DFT results

Formula & Symmetry & Theory & Result \\
\hline
Sr7ZrB6O18 & #148 & r2SCAN shifted to the HSE06 gap & refractive index at 589 nm (across c) 1.72; refractive index at 589 nm (along c) 1.73 \\
PuAcNa2Se4 & #10 & r2SCAN+rVV10 shifted to the HSE06 gap & refractive index at 589 nm (nearly perpendicular to the bc plane) 2.25; refractive index at 589 nm (at 4° from c) 2.45; refractive index at 589 nm (along b) 2.52 \\